DFT results

When TiW3MoC5 in R3m is calculated with DFT (r2SCAN), the bulk modulus is 366 GPa.

We ran DFT (r2SCAN) on B2Li3 in P-6m2 and found that its bulk modulus is 35 GPa.